Simulation summary

Ba₂AlSi₃ (No. 44), fixed Ca₂AlSi₃ cell
functional: r2SCAN
density of electronic states g(E) within roughly 0.2 eV on either side of the Fermi level: 0.423 states/eV per atom
unscreened plasma energy averaged over polarisation directions: 2.987 eV
direction-averaged ρλ: 25.82 10⁻¹⁶ Ω m²

CaTaIr (No. 129)
functional: rSCAN
density of electronic states g(E) within roughly 0.2 eV on either side of the Fermi level: 0.630 states/eV per atom

ScAl₂Si (No. 63)
functional: AM05
density of electronic states g(E) within roughly 0.2 eV on either side of the Fermi level: 0.491 states/eV per atom

HfRh₂Zn (No. 225)
functional: LDA
density of electronic states g(E) within roughly 0.2 eV on either side of the Fermi level: 0.226 states/eV per atom
mean carrier speed at the Fermi energy: 4.495 10⁵ m/s

MgVGe (No. 129)
functional: r²SCAN+SOC
density of electronic states g(E) within roughly 0.2 eV on either side of the Fermi level: 0.527 states/eV per atom

Pd₃In (No. 221), [001] axis strained uniaxially by -1%
functional: PBEsol
density of electronic states g(E) within roughly 0.2 eV on either side of the Fermi level: 0.826 states/eV per atom
mean carrier speed at the Fermi energy: 3.512 10⁵ m/s
ΔE vs. the undeformed cell: 0.267 meV per atom
applied uniaxial stress (σ > 0 for tension): -0.564 GPa

Ag₂Zr₂Zn (No. 139)
functional: r²SCAN+rVV10
density of electronic states g(E) within roughly 0.2 eV on either side of the Fermi level: 0.856 states/eV per atom

Zr₃C (No. 167)
functional: rSCAN
density of electronic states g(E) within roughly 0.2 eV on either side of the Fermi level: 0.828 states/eV per atom

SrCa2Zn (P4mm)
functional: HSE06
density of electronic states g(E) within roughly 0.2 eV on either side of the Fermi level: 0.813 states/eV per atom
mean carrier speed at the Fermi energy: 3.974 10⁵ m/s

WC-type molybdenum mononitride (No. 187)
functional: MS-B86bl
density of electronic states g(E) within roughly 0.2 eV on either side of the Fermi level: 0.533 states/eV per atom
mean carrier speed at the Fermi energy: 6.509 10⁵ m/s

Mg₃La (No. 221)
functional: PBEsol
density of electronic states g(E) within roughly 0.2 eV on either side of the Fermi level: 1.163 states/eV per atom
mean carrier speed at the Fermi energy: 3.181 10⁵ m/s

Ta₅Ge (No. 65), fixed Ta₅Sn cell
functional: r²SCAN+SOC
density of electronic states g(E) within roughly 0.2 eV on either side of the Fermi level: 0.665 states/eV per atom

ScTiRh (No. 129), fixed ScTiCu cell
functional: PBEsol
density of electronic states g(E) within roughly 0.2 eV on either side of the Fermi level: 1.101 states/eV per atom
unscreened plasma energy averaged over polarisation directions: 2.810 eV
Drude ħω_p (ab-plane component): 2.744 eV
direction-averaged ρλ: 12.55 10⁻¹⁶ Ω m²
product of resistivity and electron mean free path in the ab plane: 13.59 10⁻¹⁶ Ω m²

Sr6PtAg (Amm2)
functional: r²SCAN+D3(BJ)
density of electronic states g(E) within roughly 0.2 eV on either side of the Fermi level: 0.818 states/eV per atom

NiAs-type niobium(II) sulfide, [11̄00] axis strained uniaxially by +2%
functional: optB88-vdW
density of electronic states g(E) within roughly 0.2 eV on either side of the Fermi level: 0.693 states/eV per atom
mean carrier speed at the Fermi energy: 5.018 10⁵ m/s
ΔE vs. the undeformed cell: 2.683 meV per atom
applied uniaxial stress (σ > 0 for tension): 3.084 GPa

Pr2Cu2GeSn (P-6m2)
functional: LDA
density of electronic states g(E) within roughly 0.2 eV on either side of the Fermi level: 4.415 states/eV per atom
spin polarization ratio near the Fermi energy: 95.82 %
largest local magnetic moment (spin contribution): 2.012 μB

MgZnSn (No. 194)
functional: r2SCAN
remark: doubtful
density of electronic states g(E) within roughly 0.2 eV on either side of the Fermi level: 0.299 states/eV per atom

TaNbCo₆ (No. 225)
functional: HSE06
density of electronic states g(E) within roughly 0.2 eV on either side of the Fermi level: 0.362 states/eV per atom
Hill shear modulus: 166.9 GPa
polycrystalline Young's modulus (Hill): 416.4 GPa
C11: 444.2 GPa
C12: 190.3 GPa
C44: 200.4 GPa

Zr4W (I4/m), on the lattice of Ta4W
functional: r2SCAN
density of electronic states g(E) within roughly 0.2 eV on either side of the Fermi level: 1.031 states/eV per atom

CaAuGaAl2 (I4mm)
functional: PBEsol
density of electronic states g(E) within roughly 0.2 eV on either side of the Fermi level: 0.327 states/eV per atom
unscreened plasma energy averaged over polarisation directions: 5.468 eV
Drude ħω_p (ab-plane component): 5.379 eV
free-carrier plasma energy in the c direction: 5.643 eV
direction-averaged ρλ: 14.08 10⁻¹⁶ Ω m²
product of resistivity and electron mean free path in the ab plane: 14.54 10⁻¹⁶ Ω m²

InGeTe₂ (No. 166), biaxially strained by -1.5% in the (0001) plane
functional: BEEF-vdW
density of electronic states g(E) within roughly 0.2 eV on either side of the Fermi level: 0.455 states/eV per atom
mean carrier speed at the Fermi energy: 6.684 10⁵ m/s
mean biaxial stress (tension positive): -0.882 GPa

Ti₂Pd₂LiAg (No. 38)
functional: LDA (VWN)
density of electronic states g(E) within roughly 0.2 eV on either side of the Fermi level: 0.754 states/eV per atom

PtAu₃ (No. 123), fixed NiAu₃ cell
functional: optB86b-vdW+SOC
density of electronic states g(E) within roughly 0.2 eV on either side of the Fermi level: 0.377 states/eV per atom

ZrIn₂Al (No. 139), fixed ZrIn₂Ga cell
functional: SCAN+rVV10
density of electronic states g(E) within roughly 0.2 eV on either side of the Fermi level: 0.296 states/eV per atom
mean carrier speed at the Fermi energy: 7.211 10⁵ m/s